DFT results

When TlPbGaH₆ (#156) is calculated with r2SCAN (remark: doubtful), the mean distance from the H site to its first shell of neighbours is 1.785 Å.